scission by HF(aq) with CH3COOH(aq) of the Si–N bond in the Si(NH2)3-N(SiH3)2 cluster model of SiN_x, with 3 extra water molecules treated explicitly, 1 mol L⁻¹ preassembled etchant, via an associative pathway by LC-ωPBE-D3(BJ)/SMD//B3LYP-D4 (remark: this method missed its lab check; the change with temperature is unreliable; probably overstates the barrier, as another protonated group would leave first; another path, with a much lower barrier, may be taken instead; ωB97M-V's Si-N barriers are far below those from measured etch rates) → log10 k (Eyring, per bond, k in s⁻¹, 80 °C, 1 M preassociated etchant) -0.3
reaction of HF with Si(OSiH3)F2–OSiH3 (model compound for SiO2) that cleaves the Si–O linkage in aqueous solution, 2 extra explicit H2O, [etchant] = 1 M, associative pathway by DLPNO-CCSD(T)/CBS//B3LYP-D4 plus ωB97M-V/SMD solvation (remark: this method missed its lab check; the change with temperature is unreliable; rough, as its top isn't a saddle) → log10 of the Eyring rate constant per bond (s⁻¹) at 80 °C and 1 M etchant 3.1
aqueous oxidation of the Si-H bond of Si(OSiH3)(SiH3)2-H (a cluster model of silicon's native oxide) by H2O2, 1 M etchant, +3 explicit H2O, multi-step oxidation by ωB97M-V/C-PCM//B3LYP-D4 (remark: this method missed its lab check; the change with temperature is unreliable) → log10 of the Eyring rate constant per bond (s⁻¹) at 80 °C and 1 M etchant -8.9
reaction of NH3 with SiH2(GeH3)–GeH3 (model compound for SiGe) that cleaves the Si–Ge linkage in aqueous solution, reactants plus 3 explicit H2O, etchant conc. 1 M, direct non-adduct route by LC-ωPBE-D3(BJ)/SMD//B3LYP-D4 (remark: this method missed its lab check; the change with temperature is unreliable; ωB97M-V's barriers for Ge and SiGe are far above those from measured etch rates) → log10 of the Eyring rate constant per bond (s⁻¹) at 80 °C and 1 M etchant -8.4
aqueous cleavage of the B-N bond of B(NH2)(OH)-NHB(NH2)2 (a cluster model of boron nitride) by F⁻, 3 extra explicit H2O, [etchant] = 1 M, associative pathway by r2SCAN-D4/SMD//B3LYP-D4 (remark: this method missed its lab check; the change with temperature is unreliable) → log10 of the Eyring rate constant per bond (s⁻¹) at 80 °C and 1 M etchant -1.0
aqueous GeH(SiH3)F-SiH3 + F⁻ reaction (Ge–Si cleavage, SiGe cluster model), 3 extra explicit H2O, [etchant] = 1 M, associative pathway by LC-ωPBE-D3(BJ)/SMD//B3LYP-D4 (remark: this method missed its lab check; the change with temperature is unreliable; ωB97M-V's barriers for Ge and SiGe are far above those from measured etch rates) → log10 of the Eyring rate constant per bond (s⁻¹) at 80 °C and 1 M etchant -12.7
cleavage of the Ge–Ge bond in the Ge cluster model GeH2(GeH3)-GeH3 by aqueous HF2⁻, reactants plus 3 explicit H2O, etchant conc. 1 M, direct non-adduct route by r2SCAN-D4/SMD//B3LYP-D4 (remark: this method missed its lab check; the change with temperature is unreliable; a lower path may exist; ωB97M-V's barriers for Ge and SiGe are far above those from measured etch rates) → log10 of the Eyring rate constant per bond (s⁻¹) at 80 °C and 1 M etchant -9.8
Si–O bond cleavage in Si(OH)F2-OH via acid hydrolysis with H3O⁺ in water, 3 extra explicit H2O, [etchant] = 1 M, associative pathway by r2SCAN-D4/SMD//B3LYP-D4 (remark: this method missed its lab check; the change with temperature is unreliable; probably too high, as the hydronium must stay beside the bond) → log10 of the Eyring rate constant per bond (s⁻¹) at 80 °C and 1 M etchant 2.9, log10 of the Eyring rate constant per bond (s⁻¹) at 160 °C and 1 M etchant 2.9
the aqueous oxidation of the Si-Ge bond of Si(OSiH3)(GeH3)2-GeH3 (a cluster model of SiGe under its native oxide) by peracetic acid, 3 further explicit waters, etchant at 1 mol/L, one-step oxidation by PBE0-D3(BJ)/SMD//B3LYP-D4 (remark: this method missed its lab check; the change with temperature is unreliable; ωB97M-V's barriers for Ge and SiGe are far above those from measured etch rates) → log10 of the Eyring rate constant per bond (s⁻¹) at 80 °C and 1 M etchant -2.1
reaction of HF with Sn(OH)3–OSn(OH)3 (model compound for SnO2) that cleaves the Sn–O linkage in aqueous solution, 2 additional explicit H₂O, etchant at 1 mol L⁻¹, path starting with binding of the new group at the metal center by LC-ωPBE-D3(BJ)/SMD//B3LYP-D4 (remark: this method missed its lab check; the change with temperature is unreliable; the metal has fewer neighbors than in many solids, so may react far more easily than its film; the metal may hold too few waters; ωB97M-V's barriers on metals are below measured ones; forms with a further bridge, which can be much lower, were left out) → log10 of the Eyring rate constant per bond (s⁻¹) at 80 °C and 1 M etchant 6.4
the aqueous cleavage of the Si-N bond of Si(SiH3)(NH2)2-NHSiH3 (a cluster model of silicon-rich nitride) by HF with H3O⁺, 3 further explicit waters, etchant at 1 mol/L, its parts already together, associative path by LC-ωPBE-D3(BJ)/SMD//B3LYP-D4 (remark: this method missed its lab check; the change with temperature is unreliable; probably overstates the barrier, as another protonated group would leave first; ωB97M-V's Si-N barriers are far below those from measured etch rates) → log10 k (Eyring, per bond, k in s⁻¹, 80 °C, 1 M preassociated etchant) 8.1
the aqueous oxidation of the Si-Si bond of SiH(OH)-SiH2 in the ring SiH(OH)(SiH2)4 (a cluster model of amorphous silicon) by HO2⁻, 3 further explicit waters, etchant at 1 mol/L, multistep oxidation by LC-ωPBE-D3(BJ)/SMD//B3LYP-D4 (remark: this method missed its lab check; the change with temperature is unreliable) → log10 of the Eyring rate constant per bond (s⁻¹) at 80 °C and 1 M etchant 6.7
aqueous cleavage of the Si-N bond of Si(NH2)2-NH in the ring Si(NH2)2NH(SiH2NH) (a cluster model of silicon nitride) by water, microsolvated by 3 additional waters, in pure water, associative channel by PBE0-D3(BJ)/SMD//B3LYP-D4 (remark: this method missed its lab check; the change with temperature is unreliable; ωB97M-V's Si-N barriers are far below those from measured etch rates) → log₁₀(k_TST/s⁻¹) per bond (pure H₂O, 80 °C) 1.7, log₁₀(k_TST/s⁻¹) per bond (pure H₂O, 160 °C) 2.2
aqueous cleavage of the P-O bond of [PH(O)2-OCH2CH3]⁻ by acid hydrolysis with H3O⁺, reactants plus 3 explicit H2O, etchant conc. 1 M, direct non-adduct route by DLPNO-CCSD(T)/CBS//B3LYP-D4 plus ωB97M-V/SMD solvation (remark: this method missed its lab check; the change with temperature is unreliable) → log10 of the Eyring rate constant per bond (s⁻¹) at 80 °C and 1 M etchant -4.7, log10 of the Eyring rate constant per bond (s⁻¹) at 160 °C and 1 M etchant -3.1
reaction in which H3PO4 cleaves the Sn–N bond of Sn(OH)3-NHSn(OH)3, a model fragment of an oxidised tin nitride surface, in an aqueous medium, 3 additional explicit H₂O, etchant at 1 mol L⁻¹, path starting with binding of the new group at the metal center by r2SCAN-D4/SMD//B3LYP-D4 (remark: this method missed its lab check; the change with temperature is unreliable; rough, as its top isn't a saddle; the metal has fewer neighbors than in many solids, so may react far more easily than its film; the metal may hold too few waters; ωB97M-V's barriers on metals are below measured ones; forms with a further bridge, which can be much lower, were left out) → log10 of the Eyring rate constant per bond (s⁻¹) at 80 °C and 1 M etchant 3.5, log10 of the Eyring rate constant per bond (s⁻¹) at 160 °C and 1 M etchant 5.4
aqueous cleavage of the Si-H bond of Si(OSiH3)3-H (a cluster model of silicon's native oxide) by water, microsolvated by 3 additional waters, in pure water, associative channel by ωB97M-V/C-PCM//B3LYP-D4 (remark: this method missed its lab check; the change with temperature is unreliable) → log₁₀(k_TST/s⁻¹) per bond (pure H₂O, 80 °C) -6.1, log₁₀(k_TST/s⁻¹) per bond (pure H₂O, 160 °C) -4.3